formula  symmetry  system  method  remark  result
orthorhombic HfGe  Cmcm, No. 63  -  HSE06  -  average DOS within approximately ±0.2 eV of the Fermi level 0.278 states/eV per atom; mean Fermi velocity ⟨vF⟩ 4.836 10⁵ m/s
trigonal Eu2H3Br  P-3m1, No. 164  (11-20) face, 4.0 Å film  PBEsol  -  net spin moment 2.33 μB per atom
monoclinic In2Ga2SnO8  C2/m, No. 12  neutral In_Ga defect, 39-atom cell  HSE06  doubtful: it relaxed to a cell whose proportions differ from the given one's by over 8%  calculated largest gap near EF 3.155 eV; calculated HOMO-LUMO energy gap ΔEHL 3.155 eV
paramontroseite VO2  -  -  PBEsol+DMFT  -  maximum dynamically screened moment of a d shell in the paramagnetic state 0.704 Bohr magnetons; max. d-shell μ_inst 1.586 Bohr magnetons
Sc8C3N  R-3m  -  r2SCAN  -  average DOS within approximately ±0.4 eV of the Fermi level 0.582 states/eV per atom
rhombohedral In7N2P2Sb3  R3m, No. 160  neutral V_In defect (site 5 of 7), 42-atom cell, from the pure elements  r²SCAN+SOC  doubtful: it includes the strain energy of another functional's geometry  defect formation energy 1.25 eV
orthorhombic WMo2VSe8  Pmm2, No. 25  -  rVV10  -  average DOS within approximately ±0.4 eV of the Fermi level 0.382 states/eV per atom
tetragonal VNi2Si3  P-4m2, No. 115  Bi_Si defect (site 1 of 3), 16.7% Bi  PBEsol  -  unit-cell parameter a 3.885 Å; lattice parameter c 5.682 Å; mean distance between the dopant and its 4 nearest neighbours 2.552 Å; per-atom volume change ΔV/V0 8.803 %
AlB2-type TaB2  P6/mmm  (11-20) surface, 9.3 Å film  LDA  -  average DOS within approximately ±0.2 eV of the Fermi level 0.303 states/eV per atom
Sc3Ga  Pm-3m  neutral O interstitial, 32-atom cell  LDA  -  average DOS within approximately ±0.4 eV of the Fermi level 1.223 states/eV per atom
Ag2TeI6  R-3  -  PET-OMat-S+D3(BJ) (machine-learned potential)  -  Voigt–Reuss–Hill shear modulus 7.96 GPa; Hill-averaged Young's modulus 20.80 GPa; second-order elastic constant C11 34.03 GPa; second-order elastic constant C12 13.15 GPa; second-order elastic constant C13 11.94 GPa; second-order elastic constant C33 22.47 GPa
rhombohedral Ag2PbMnCl6  R-3, No. 148  (11-20) face, 13.3 Å film  BEEF-vdW  -  maximum local spin moment 4.480 Bohr magnetons
trigonal Sr2CaAg3  P-3m1, No. 164  (11-20) face, 8.0 Å film  HSE06  -  work function φ 2.61 eV
rhombohedral BiFeAl2O6  R3, No. 146  neutral V_O defect (4-fold site), 40-atom cell  HSE06  not the ground state; doubtful  calculated largest gap near EF 1.133 eV
tetragonal Ti2VMo5  I4/mmm, No. 139  neutral Ti_Mo defect (next to 8 Mo), 32-atom cell  r2SCAN  -  mean outward displacement of first-shell atoms from the defect site 0.033 Å; greatest distance moved by any host atom 0.035 Å
Cr4CuTe8  F-43m  -  SevenNet-l3i5 (machine-learned potential)  -  B0 37 GPa
Mo2AsS2  P-1  neutral As vacancy, 30-atom cell, from the pure elements  LDA  doubtful: it includes the strain energy of another functional's geometry  defect formation energy 2.22 eV
monoclinic Mn2Fe3  C2/m, No. 12  -  PBEsol  -  unit-cell parameter a 4.219 Å; cell parameter along the b axis 2.437 Å; lattice parameter c 10.06 Å; ρ 8.995 g cm⁻³; mean nearest-neighbour distance 2.431 Å; Fe–neighbour distance averaged over the 12 closest atoms 2.436 Å
cubic AuInCr4S8  F-43m, No. 216  neutral Au_Cr defect, 28-atom cell  LDA  doubtful: the moment doesn't fit the electron count, so bands are partly filled on this k-mesh  total spin magnetic moment of the cell 19.12 Bohr magnetons; maximum local spin moment 2.868 Bohr magnetons
tetragonal GeSi2  P-4m2, No. 115  neutral V_Si defect (site 3 of 5), 48-atom cell, Si-rich  PBEsol  -  defect formation energy 2.82 eV
tetragonal MgY2Sc  P4mm, No. 99  neutral V_Y defect (next to 4 Sc and 8 Y), 32-atom cell  OFR2  -  average DOS within approximately ±0.4 eV of the Fermi level 1.448 states/eV per atom
tetragonal Ti3MoGa2  P4/mmm, No. 123  (110) face, 9.0 Å film  r²SCAN-L  -  work function φ 4.45 eV
tetragonal Ta3Mo4Cr  P4/mmm, No. 123  -  SevenNet-0 (machine-learned potential)  -  Voigt–Reuss–Hill shear modulus 39.59 GPa; Hill-averaged Young's modulus 112.2 GPa; second-order elastic constant C11 286.1 GPa; second-order elastic constant C12 194.3 GPa; second-order elastic constant C13 199.0 GPa; second-order elastic constant C33 260.8 GPa
SbSeCl  -  isolated sheet  r2SCAN  doubtful  ionization potential (IP) 6.04 eV
WMo2VTe8  P3m1  neutral Mo vacancy (site 1 of 2), 36-atom cell  rVV10  -  maximum local spin moment 1.028 Bohr magnetons
L12 TaRh3  Pm-3m  Re substituting for Ta, 1 in 8  HSE06  -  substitution energy E_sub 2.88 eV
trigonal Zr4V2C3N3  P3m1, No. 156  neutral Vac_N defect (next to 6 V), 36-atom cell  LDA  -  average DOS within approximately ±0.4 eV of the Fermi level 0.447 states/eV per atom; degree of spin polarisation around EF 17.78 %; total spin magnetic moment of the cell 2.979 Bohr magnetons; maximum local spin moment 0.968 Bohr magnetons
V2CdBr6  -  neutral Br vacancy (next to 3 V) in a sheet, 27-atom cell  LDA  not the ground state  ionization potential (IP) 4.66 eV
tetragonal CsLi2BaBr5  P4/mmm, No. 123  S_Br defect (6-fold site), 1 in 20  r²SCAN+D4  -  substitution energy E_sub 3.10 eV
monoclinic Ca3Cu2Al7  C2/m, No. 12  (100) face, 13.5 Å film  SG4  -  calculated E_gap 0.00 eV
tetragonal WRu2  I4_1/amd, No. 141  (001) face, 17.6 Å film  MACE-MPA-0 (machine-learned potential)  -  surface formation energy 2.98 J/m2
Ir8Al  I4/mmm  -  PET-OMat-S (machine-learned potential)  -  volume per atom 14.5 Å3/atom